According to HSE06, substitutional Be adjacent to substitutional N (BeC–NC) in C [Fd3̄m, cubic] (charge 0, spin 1/2, about Cs symmetry, nucleus: Be with 1 N at 1.62 Å and 3 C at 1.64 to 1.77 Å, part of the defect, 1.77 Å from the atom with the most spin) has a smallest-magnitude principal ⁹Be hyperfine value of -4.49 MHz, a ⁹Be hyperfine eigenvalue with the intermediate magnitude of 7.20 MHz and a principal ⁹Be hyperfine coupling largest in magnitude of 7.51 MHz.
According to HSE06, Si-site Be adjacent to Si-site Be (BeSi–BeSi) in 4H-SiC (4H polytype, charge -1, spin 1/2, on the hexagonal site of Si and the hexagonal site of Si, about C1 symmetry, nucleus: Be with 3 C at 1.73 to 1.89 Å, part of the defect, 2.17 Å from the atom with the most spin) has a smallest-magnitude principal ⁹Be hyperfine value of 0.07 MHz, a ⁹Be hyperfine eigenvalue with the intermediate magnitude of 5.33 MHz and a principal ⁹Be hyperfine coupling largest in magnitude of 5.57 MHz.